Calculated properties

Compound; System; Method; Remark; ⁷¹Ga quadrupolar coupling constant C_Q [MHz]
amorphous form of InGaZnO4; "Ga atom (bonded to 4 O; 3.85 Å from the defect) at an O vacancy holding one H (charge +1; as H on metal; the missing O was bonded to 3 In and 1 Zn; nearest metals In at 2.1 Å, In at 2.3 Å, In at 2.4 Å, Zn at 2.4 Å and Zn at 3.0 Å)"; LAK on r²SCAN geometries; "such values missed their lab check; a learned potential made the glass"; -12.1